First-principles data

When a fourfold-coordinated vacancy adjacent to two Sc dopants in HfO2 at Δμ(O) = −3 eV is calculated with r2SCAN (Freysoldt) (remark: Fermi level 2 eV below the conduction edge), the formation energy is 2.54 eV.